{"formula": "one hydrogen atom at an oxygen vacancy site in amorphous InGaZnO4 with a low density of 5.53 g/cm³", "case": "charge -1, with H bonded to In at 1.82 Å, and 2.70 Å from the nearest O", "xc": "DFT (r2SCAN)", "remark": "a learned potential made the glass; this method's wavenumbers just missed their lab check", "highest harmonic vibrational frequency of H [1/cm]": 1445, "Bader charge of H [e]": -0.46}